{"compound": "Zn2Ti3O8", "space_group": "No. 2", "system": "gap: G0W0, wavelength: 589, thickness: 500", "method": "r2SCAN with independent particles and G0W0's gap, where absorption reaches 1 per μm", "photon energy at which absorption reaches 1 per μm [eV]": 5.13}
{"compound": "CdGeTe2", "space_group": "No. 62", "method": "r2SCAN+rVV10 with independent particles and HSE06's gap, where absorption reaches 1 per μm", "remark": "by direct transitions alone, 0.18 eV above the indirect gap", "photon energy at which absorption reaches 1 per μm [eV]": 1.99}